Simulation summary

[r²SCAN+rVV10] NMe3 adsorbed on amorphous Si2N2O with 1.7 NH2, 3.4 OH and 3.4 NH per nm², 0.85 intact molecules per nm² (remark: not checked against measurements; one small patch, and a learned potential made the glass; the surface is metastable, as it has a lower form): binding energy to the surface (negative if bound) = -0.63 eV
[ωB97M-V//r²SCAN+rVV10] Hf(OMe)4 adsorbed on amorphous Si3N4 with 4.3 NH2 and 4.3 NH per nm², 0.86 intact molecules per nm² (remark: not checked against measurements; one small patch, and a learned potential made the glass; counts from the monomer, though the vapour can be largely dimers; the surface is metastable, as it has a lower form): binding energy to the surface (negative if bound) = -2.33 eV
[optB88-vdW//rev-vdW-DF2] Al(C₂H₅)₃ adsorbed on Al-terminated γ-TiAl(110) (remark: the same calculation in rev-vdW-DF2 missed its lab check; some starts fell apart, so it may be short-lived): ΔE_ads (negative for stable adsorption) = -1.14 eV, formation energy, ΔE_form, using solid Al, CH₄ gas and H₂ gas as references = 3.06 eV
[r²SCAN+rVV10] WCl₅ adsorption complex on an amorphous SiO₂ surface carrying Si-CH₃ groups (4.1 groups/nm²), 0.69 intact molecules per nm² (remark: not checked against measurements; one small patch, and a learned potential made the glass): binding energy to the surface (negative if bound) = -0.58 eV
[rev-vdW-DF2] AlCl2I adsorbed on Al-terminated Al3Ti(110) (remark: this method missed its lab check): ΔE_ads (negative for stable adsorption) = -2.20 eV, formation energy referenced to solid Al and gas-phase HCl, HI and H₂ = -5.10 eV
[RPBE-D3//r²SCAN+rVV10] Pt(MeCp)Me3 adsorbed on fluorinated monoclinic HfO2(001), with 7.6 bridging F per nm², coverage 0.95 per nm², intact (remark: not checked against measurements; one of several forms of this termination; the surface is metastable, as it has a lower form): binding energy to the surface (negative if bound) = -0.79 eV
[rev-vdW-DF2] adsorbed MoO₂Cl₂ on the O-terminated TiN(111) surface, where O fully occupies the next N layer and every third O carries one H, 1.08 intact molecules per nm² (remark: not checked against measurements; an idealized termination): binding energy to the surface (negative if bound) = -0.99 eV
[RPBE//rev-vdW-DF2] SiI₃CH₂CHCH₂ adsorbed on the Co/Si termination of CoSi(100) (remark: the same calculation in rev-vdW-DF2 missed its lab check): ΔE_ads (negative for stable adsorption) = -0.53 eV, formation energy referenced to gas-phase CH₄, SiH₄, HI and H₂ = 0.95 eV
[rev-vdW-DF2] HexSH adsorbed on bare θ-TaN(0001), ending in Ta, 1.12 intact molecules per nm² (remark: the same calculation in r2SCAN+rVV10 missed its lab check; the surface is metastable, as it has a lower form; at best metastable, as a reacted form is lower in r2SCAN+rVV10): binding energy to the surface (negative if bound) = -2.44 eV
[r²SCAN+rVV10] amorphous InGaZnO₄ bearing 6.9 OH per nm², with adsorbed SiCl₄, 0.86 intact molecules per nm² (remark: not checked against measurements; one small patch, and a learned potential made the glass; the surface is metastable, as it has a lower form; at best metastable, as a reacted form is lower in r2SCAN+rVV10): binding energy to the surface (negative if bound) = -1.26 eV
[RPBE-D3//r²SCAN+rVV10] AlMe2Cl adsorbed on diamond(100)-(2×1), with one H on each dimer atom, 0.99 intact molecules per nm² (remark: not checked against measurements; counts from the monomer, though the vapour can be largely dimers): binding energy to the surface (negative if bound) = -0.43 eV
[RPBE//rev-vdW-DF2] Rh(CH2CHCH2)3 adsorbed on Rh(111) precovered with 5.7 NH per nm², 1.57 nm² cell (remark: the same calculation in rev-vdW-DF2 missed its lab check on clean surfaces): ΔE_ads (negative for stable adsorption) = 0.23 eV
[rev-vdW-DF2//r²SCAN+rVV10] MeSO3H adsorbed on hydroxylated monoclinic ZrO2(-111), with 4.5 bridging OH per nm², 0.75 intact molecules per nm² (remark: not checked against measurements; at best metastable, as a reacted form is lower in r2SCAN+rVV10; a bond of the surface opens): binding energy to the surface (negative if bound) = -1.13 eV
[optB88-vdW//rev-vdW-DF2] RuO4 adsorbed on Al-terminated RuAl(100) precovered with 14.9 Al per nm², 1.07 nm² cell (remark: the same calculation in rev-vdW-DF2 missed its lab check on clean surfaces; the surface itself rearranges; an adsorbed state may be short-lived; it may split as it lands; the layer is metastable): ΔE_ads (negative for stable adsorption) = -10.52 eV, adsorption energy difference from the bare surface (positive if weaker) = -2.17 eV
[vdW-DF2] 1,2,4-triazole adsorbed on Ru(0001), with a full layer of H in fcc hollows, 0.99 intact molecules per nm² (remark: not checked against measurements): binding energy to the surface (negative if bound) = -0.35 eV
[RPBE//rev-vdW-DF2] AlH₂(N,N′-dimethylacetamidinate) adsorbed on Al/Sc-terminated Al₃Sc(111), Me-amd: N,N'-dimethylacetamidinate (remark: the same calculation in rev-vdW-DF2 missed its lab check; some starts fell apart, so it may be short-lived): ΔE_ads (negative for stable adsorption) = 0.35 eV, formation energy referenced to solid Al and gas-phase CH₄, NH₃ and H₂ = 5.33 eV
[rev-vdW-DF2] NO adsorbate on CoSi₂(111), Si-terminated (remark: this method missed its lab check): ΔE_ads (negative for stable adsorption) = -1.74 eV, formation energy (gas-phase references: NH₃, H₂O, H₂) = 2.48 eV
[RPBE//rev-vdW-DF2] cyclo-CH₂CH₂CH₂CHCH_ads at the Ni(111) surface (remark: the same calculation in rev-vdW-DF2 missed its lab check): ΔE_ads (negative for stable adsorption) = 0.19 eV, ΔE_form (ref. CH₄(g) and H₂(g)) = 5.56 eV
[rev-vdW-DF2] Al(acac)(CH₃)₂/Mo(321) adsorption complex, acac: acetylacetonate (remark: this method missed its lab check; some starts fell apart, so it may be short-lived): ΔE_ads (negative for stable adsorption) = -3.59 eV, formation energy referenced to solid Al and gas-phase CH₄, H₂O and H₂ = 1.08 eV
[rev-vdW-DF2] HCl on Ni/Si-terminated NiSi(111) in the presence of preadsorbed chlorine (6.9 × 10¹⁴ atoms/cm²), slab cell with a surface area of 1.16 nm² (remark: this method missed its lab check on clean surfaces): ΔE_ads (negative for stable adsorption) = -0.27 eV, adsorption energy difference from the bare surface (positive if weaker) = 0.01 eV
[rev-vdW-DF2//r²SCAN+rVV10] SO2 adsorbed on Si(100)-(2×1), with one Cl on each dimer atom, coverage 0.85 per nm², intact (remark: not checked against measurements; at best metastable, as a reacted form is lower in r2SCAN+rVV10): binding energy to the surface (negative if bound) = -0.16 eV
[r²SCAN+rVV10//rev-vdW-DF2] CH₃Cl surface species on an WSi₂(112) slab (tetragonal, Si-terminated) (remark: the same calculation in rev-vdW-DF2 missed its lab check): ΔE_ads (negative for stable adsorption) = -0.41 eV, formation energy (gas-phase references: CH₄, HCl, H₂) = 0.53 eV
[optB88-vdW//rev-vdW-DF2] TaBr₄ adsorbate on TaSi₂(101̄2), Si-terminated (remark: the same calculation in rev-vdW-DF2 missed its lab check): ΔE_ads (negative for stable adsorption) = -2.92 eV, formation energy, ΔE_form, using solid Ta, HBr gas and H₂ gas as references = -5.56 eV
[ωB97M-V//r²SCAN+rVV10] CF₂-adsorbed hydroxylated α-Al₂O₃ (0001) surface, 15.3 bridging OH groups/nm², 0.73 intact molecules per nm² (remark: not checked against measurements): binding energy to the surface (negative if bound) = -0.49 eV
[rev-vdW-DF2] SiClF₃ adsorbate on Mo₃Si(110), Si-terminated (remark: this method missed its lab check): ΔE_ads (negative for stable adsorption) = -0.28 eV, formation energy referenced to gas-phase HF, SiH₄, HCl and H₂ = -4.91 eV
[HSE06-D3//r²SCAN+rVV10] benzotriazole adsorbed on bare α-MoO3(010), 0.77 intact molecules per nm² (remark: the gap nearly closes, so it's sensitive to the cell and method): binding energy to the surface (negative if bound) = -0.49 eV
[rev-vdW-DF2] atomic Cl adsorbed on Si-terminated hexagonal MoSi2(10-11) (remark: this method missed its lab check): ΔE_ads (negative for stable adsorption) = -3.60 eV, ΔE_form (ref. HCl(g) and H₂(g)) = -1.32 eV
[RPBE//rev-vdW-DF2] H₂ adsorbed on the Ir(111) surface precovered with 9.7 × 10^14 O atoms/cm², slab cell with a surface area of 1.03 nm² (remark: the same calculation in rev-vdW-DF2 missed its lab check on clean surfaces; the search may have missed a lower arrangement of the layer): ΔE_ads (negative for stable adsorption) = 0.02 eV, adsorption energy difference from the bare surface (positive if weaker) = -0.01 eV
[rev-vdW-DF2] C₂H₂ on δ-Ni₂Si(100), Ni-terminated, in the b < a < c axis setting (remark: this method missed its lab check): ΔE_ads (negative for stable adsorption) = -2.09 eV, ΔE_form (ref. CH₄(g) and H₂(g)) = 2.42 eV
[r²SCAN+rVV10//rev-vdW-DF2] AlH₃ adsorbed on the Al/Ni termination of NiAl(110) (remark: the same calculation in rev-vdW-DF2 missed its lab check): ΔE_ads (negative for stable adsorption) = -2.52 eV, formation energy referenced to solid aluminum and H₂ gas = -0.97 eV
[RPBE-D3//r²SCAN+rVV10] atomic H adsorbed on bare rutile TiO2(110), coverage 0.87 per nm² (remark: not checked against measurements; a self-trapped state could be lower; the gap nearly closes, so it's sensitive to the cell and method; depends on the slab's thickness): binding energy to the surface (negative if bound) = -2.49 eV, adsorption energy E_ads, with ½ E(H₂) as the adsorbate reference = -0.21 eV
[RPA+rSE@PBEsol//r²SCAN+rVV10] HF adsorbed on Ge(100)-(2×1), with one OH and one H on each dimer, and every OH on the same side of the row, coverage 0.78 per nm², intact (remark: not checked against measurements): binding energy to the surface (negative if bound) = -0.76 eV